DFT results

## low-cristobalite SiO$_2$(101) (single-silanol coverage: 4.9 nm⁻²), band of the O-H stretch of hydrogen-bonded OH bonded to Si (mixed with the antisymmetric C-H stretch of CH3 bonded to N; C-H stretch of CH3 bonded to N; the lower in wavenumber of 2 such; one mode per cell) at the reacting site after the step O-H* + Mo(NMe2)4 → O-Mo(NMe2)3* + HNMe2, cell area 1.6 nm²
r2SCAN+rVV10 results
remark: such values missed their lab check in r2SCAN+rVV10; the product may have lower forms; rough for a hydrogen-bonded group
anharmonic wavenumber (Morse estimate): 2757 cm-1